DFT results

formula, case, method, maximum restoring force on MgF [eV/Å], MgF displacement along the outward normal at peak force [angstrom], ejection angle from the surface normal as the MgF clears the surface [deg], "E_trans,∥(MgF) on clearing the surface [eV]", rotational and vibrational kinetic energy of MgF on leaving the surface [eV], kinetic energy in the slab upon escape of the MgF species [eV]
"F-modified MgO(100) (O → 2 F, 5.7 per nm²), initially bare", "recoil ejection of MgF from the surface, 16.85 eV recoil along the outward surface normal applied to MgF as a unit, bridging ligands included, 1 Mg-O, 3 Mg-F and 2 F-Mg surface bonds, Mg 0.16 Å beneath the topmost atom, 1.41 nm² supercell, T = 0 K, single MD trajectory", r2SCAN molecular dynamics, 4.20, 1.55, 34, 0.35, 0.69, 2.96